Computed values

beta-Si3N4 in P6_3/m, Fe interstitial (Fe_{i}), lowest-energy configuration for each charge state by HSE06 (remark: the supercell may bias an open shell's anisotropy; not checked against measurements) -> shift of the defect formation energy on -1.5% hydrostatic volume change, q = +1, Fermi level pinned at the valence band maximum 43 meV, shift of the defect formation energy on +1.5% hydrostatic volume change, q = +1, Fermi level pinned at the valence band maximum -41 meV, E_form(ε_biax = -2%) − E_form(ε_biax = 0), (001) plane, q = +1, EF = EV 87 meV, E_form(ε_biax = +2%) − E_form(ε_biax = 0), (001) plane, q = +1, EF = EV -57 meV, strain-induced shift in formation energy for the lowest-energy defect orientation, uniaxial stress along [100], -1% strain, q = +1, EF = E_VBM 14 meV, strain-induced shift in formation energy for the lowest-energy defect orientation, uniaxial stress along [100], +1% strain, q = +1, EF = E_VBM -7 meV
gaseous WH4Br by ωB97X-D3(BJ) -> molecular dipole moment 0.77 D
lutetium-doped Hf0.5Zr0.5O2 in the polar Pca2_1 phase, Lu on 6.25% of cation sites with compensating V_O on 1.56% of O sites, uniform switching with polar-spacer interchange, (111) film, ε_biax = +2%, one quasirandom Hf15Zr15Lu2O63 cell by r2SCAN+rVV10 -> mean distance moved by the anions relative to the cations 0.489 Å, path-averaged dynamical charge of the anion -1.95 e
a-In-Zn-O (cation ratio In:Zn = 2:1), H atom (neighbours Zn at 1.66 Å (which has 4 O), Zn at 1.91 Å (4 O), In at 2.35 Å (4 O); nearest O at 2.60 and 2.82 Å) at an O vacancy holding one H (charge 0; as H on metal; the missing O was bonded to 2 In and 1 Zn; nearest metals In at 2.1 Å, In at 2.2 Å, Zn at 2.8 Å, In at 3.5 Å and Zn at 3.7 Å) by r²SCAN (remark: not checked against measurements; a learned potential made the glass; it may ionize in a larger cell; this form is never the stable one in HSE06) -> isotropic part of the ¹H hyperfine tensor 36.3 MHz, principal hyperfine parameter Aii of ¹H (smallest in magnitude) 34.2 MHz, intermediate-magnitude principal value of the ¹H hyperfine tensor 34.9 MHz, ¹H HFCC (largest-magnitude principal component) 39.8 MHz
the gas-phase dissociation Cr(C2H4)(CO)5 → Cr(C2H4)(CO)4 + CO by ωB97M-V//ωB97X-D3(BJ) (remark: not checked against measurements) -> dissociation energy at 0 K 1.32 eV
gas-phase Si2H6 activation by CoCl2 through oxidative addition to yield Co(SiH3)2Cl2 by ωB97X-D3(BJ) (remark: a species has a lower, rearranged form; the bond is only partly broken in the product; a species is a high-lying doublet, not what would really form) -> entropy of reaction at 298 K and 1 bar -154.0 J/(mol K), ΔZPE of reaction 8.0 kJ/mol
bare surface of amorphous InGaZnO4, reaction ZrCl4 → ZrCl3* + Cl* (dissociative adsorption), in-plane supercell area of 1.16 nm² by HSE06-D3(BJ)//r2SCAN+rVV10 (remark: r2SCAN+rVV10 missed its lab check on barriers; one patch of a glass that a learned potential made) -> activation energy Ea measured from the adsorbed state 0.46 eV, ETS relative to the separated reactants -3.40 eV, barrier ΔE‡ to the back reaction 0.09 eV
CH3CH2CH2CH2* dissociation to CH3CH2CH2CH* and H* on Mo/Si-terminated t-MoSi2(110) by r2SCAN+rVV10//rev-vdW-DF2 (remark: the same calculation in rev-vdW-DF2 missed its lab check) -> activation energy (Ea) relative to the adsorbed reactant state 0.67 eV
(0001)-oriented α-Al2O3 with a hydroxylated surface, 15.3 bridge-bonded OH per nm², reaction O-H* + FeCp2 → O-Fe(C5H5)* + CpH (first ligand exchange), A = 1.37 nm² per surface cell by r2SCAN+rVV10 -> Fe-O internuclear distance across the new bond in the optimized product structure 1.92 Å
amorphous In-Ga-Zn-O (In:Ga:Zn = 5:1:3), O atom (bonded to 1 In, 1 Ga and 2 Zn; 3.62 Å from the defect) at interstitial H (charge +1; as a hydroxyl; nearest metals Zn at 2.3 Å, Zn at 2.4 Å, Zn at 2.6 Å, In at 2.8 Å and Zn at 3.0 Å) by HSE06 on r2SCAN geometries (remark: such values missed their lab check; a learned potential made the glass) -> nuclear quadrupole coupling constant C_Q of ¹⁷O -4.12 MHz
reaction Rh(hfac)(CO)2(g) + 5/2 O2(g) → Rh(s) + 5/2 CF2O(g) + 2 CO2(g) + 5/2 CO(g) + HF(g), hfac: hexafluoroacetylacetonate by rev-vdW-DF2 (remark: this method missed its lab check, putting depositions too far uphill) -> ΔEel for the reaction -8.47 eV, ΔG at 200 °C with each gas at 1 bar -12.00 eV, ΔG at 300 °C with each gas at 1 bar -12.69 eV, ΔG at 400 °C with each gas at 1 bar -13.37 eV
NiSi in Pnma, freestanding [010]-oriented nanowire, 2.04 nm in diameter,, 92 atoms/cell, cell formula Ni46Si46, 300 K, I ∥ wire axis by PBEsol on rescaled r2SCAN geometries (remark: not checked against measurements) -> conductance in the ballistic limit 18.7 G₀, ballistic conductance per unit area 0.445 ×10¹⁵ S/m², per-area ballistic conductance ratio (G/A)/(G/A)_bulk 0.771, relative conductivity σ/σ_bulk (constant-τ approximation, same τ for both) 0.337
CH3 adsorbed on Al/Ni-terminated NiAl(110) precovered with 2.4 dmap per nm², 1.64 nm² cell, dmap: 1-dimethylamino-2-propoxide by optB88-vdW//rev-vdW-DF2 (remark: the same calculation in rev-vdW-DF2 missed its lab check on clean surfaces; the layer rearranges into a lower form than its reference) -> Ead (negative = bound) -1.46 eV
amorphous In-Ga-Zn-O (In:Ga:Zn = 1:4:1), O atom (neighbours Ga at 1.81 Å (which has 4 O), Zn at 1.92 Å (4 O), Zn at 1.97 Å (4 O); 2.63 Å from the defect) at an O vacancy (charge +2; the missing O was bonded to 2 Ga and 2 Zn; nearest metals Ga at 2.0 Å, Zn at 2.4 Å, Ga at 2.8 Å, Zn at 2.9 Å and Zn at 3.3 Å) by r²SCAN (remark: such values missed their lab check; a learned potential made the glass; the sign means little, as η is near 1) -> nuclear quadrupole coupling constant C_Q of ¹⁷O -2.97 MHz, η (EFG) 0.87
β-Ga2O3 in C2/m, Ti–Ca defect pair (Ti_{Ga}–Ca_{Ga}), lowest-energy configuration for each charge state by HSE06 (remark: not checked against measurements) -> ΔEf (q = 0) at a hydrostatic volume change ΔV/V0 = -1.5% 226 meV, ΔEf (q = 0) at a hydrostatic volume change ΔV/V0 = +1.5% -224 meV, change in defect formation energy at -2% biaxial strain in the (001) plane for charge state 0 472 meV, change in defect formation energy at +2% biaxial strain in the (001) plane for charge state 0 -491 meV, strain-induced shift in formation energy for charge state q = 0, uniaxial stress along [100], ε = -1% 54 meV, strain-induced shift in formation energy for charge state q = 0, uniaxial stress along [100], ε = +1% -54 meV
gaseous BBr3(OMe2), name: tribromo(dimethyl ether)boron by binary-encounter-Bethe (BEB) theory on G0W0 levels//ωB97X-D3(BJ) (remark: not checked against measurements) -> electron energy at which the ionization cross section peaks 66 eV